Calculated properties

We ran r2SCAN+rVV10 on the reaction O-Ta(NMe2)4* + H2O → O-Ta(NMe2)3(OH)* + HNMe2 (co-reactant's ligand exchange; following O-H* + Ta(NMe2)5 → O-Ta(NMe2)4* + HNMe2; the grafted Ta is bonded to one O of the surface) on hydroxylated α-Al2O3(0001), with 15.3 bridging OH per nm² (1.37 nm² cell) (remark: charges from the smooth valence density) and found that its Bader charge of the reacting Ta atom at the transition state is 2.74 e, its Bader charge of the reacting N atom at the transition state is -1.27 e, its Bader charge of the reacting O atom at the transition state is -1.34 e and its Bader charge of the reacting H atom at the transition state is 0.64 e.

We ran r2SCAN on a Ga atom (bonded to 5 O; 3.78 Å from the defect) at an O vacancy holding one H (charge -1; as H on metal; the missing O was bonded to 1 In, 1 Ga and 1 Zn; nearest metals Ga at 1.7 Å, In at 2.0 Å, Zn at 2.2 Å, Ga at 3.2 Å and Ga at 3.7 Å) in amorphous multicomponent oxide with In, Ga and Zn cations in a mole ratio of 1:4:1 (remark: not checked against measurements; a learned potential made the glass; metals trap two of the electrons, and in HSE06 such forms are almost never as stable as charge +1; without the cell's charged background, about 0.2 eV higher per unit of positive charge; with the core hole its sign may differ) and found that its initial-state Ga 1s binding-energy shift (relative to its element's mean in the defect-free film) is -0.20 eV and its initial-state Ga 1s binding-energy shift (relative to the same atom without the defect) is 0.05 eV.

When the B-O pair (BC–OC) in 3C-carborundum (3C polytype, charge state +1, point group Cs) is calculated with RPBE at r2SCAN's lattice, the mean distance from B to 3 Si neighbours (for the defect's B) is 1.894 Å and the mean distance from O to 3 Si neighbours (for the defect's O) is 1.945 Å.

We ran HSE06 on the Ge-Mn pair (GeGa–MnGa) in wurtzite gallium(III) nitride (overall spin moment 3 μB when the defect charge is +2, 4 μB when it is +1) (remark: the pair isn't bound at some charges; from an extrapolated curve; such barriers missed their lab check, and real ones can be far lower) and found that its classical capture barrier from the configuration-coordinate curves (electron capture at charge +2) is 1.45 eV.

When the band of the antisymmetric Si-Cl stretch of Cl bonded to Si (the lower in wavenumber of 2 such; one mode per cell) at the reacting site after the step O-H* + SiCl4 → O-SiCl3* + HCl on amorphous SiO2 surface carrying 4.1 × 10¹⁴ OH/cm² (1.5 nm² supercell) is calculated with rev-vdW-DF2 (remark: one small patch, and a learned potential made the glass; the product may have lower forms), the mean length of the stretching bonds is 2.049 Å.

We ran r2SCAN+rVV10 on the reaction O-Zr(NMe2)3* + H2O → O-Zr(NMe2)2(OH)* + HNMe2 (co-reactant's ligand exchange; following O-H* + Zr(NMe2)4 → O-Zr(NMe2)3* + HNMe2; the grafted Zr is bonded to two O and one OH of the surface) on hydroxylated monoclinic HfO2(001), with 7.6 bridging OH per nm² (1.06 nm² cell) and found that its highest occupied level of the slab (after the step, with any gaseous product gone, relative to vacuum) is -5.25 eV, its lowest unoccupied level of the slab (after the step, with any gaseous product gone, relative to vacuum) is -1.57 eV and its change in the cell's outward dipole (after the step, with any gaseous product gone, from the surface before the step) is 0.16 e Å.

When a C atom (in C2H6ClSi; bonded to 3 H and Si; one of 2 alike) of reacted SiMe3Cl (split into C2H6ClSi (on C) and CH3 (on C)) on symmetrically dimerized bare diamond(100)(2×1) surface (surface coverage 0.99 nm⁻²) is calculated with HSE06 ΔSCF on r2SCAN+rVV10 geometries (remark: not checked against measurements; other products may be lower), the core-level C 1s binding-energy shift (relative to C bonded to 3 H and Si in gaseous SiMe3Cl) is -0.73 eV.

We ran binary-encounter-Bethe (BEB) theory on G0W0 levels//ωB97X-D3(BJ) on gaseous Ru(CO)4(CNMe) (name: tetracarbonyl(methyl isocyanide)ruthenium) (remark: not checked against measurements) and found that its total electron-impact ionization cross section at 50 eV is 22.8 Å², its total electron-impact ionization cross section at 70 eV is 24.8 Å², its total electron-impact ionization cross section at 100 eV is 24.9 Å², its total electron-impact ionization cross section at 200 eV is 20.7 Å², its total electron-impact ionization cross section at 500 eV is 12.6 Å² and its total electron-impact ionization cross section at 1000 eV is 7.80 Å².